DFT results

ScAl31Sb16P16(210) surface (space group C2, monoclinic); r²SCAN; γ_surf: 0.79 J/m2
CaAg5In (space group Pnma), (100) surface; r²SCAN; γ_surf: 0.91 J/m2
ZnAlON (space group Pmc21, orthorhombic); r2SCAN+rVV10; V/N: 10.9 Å³/atom
In4SbSe3 (space group I4/mmm, tetragonal); r2SCAN+rVV10; energy cost of the most favourable interchange of two atoms of different species: 1.17 eV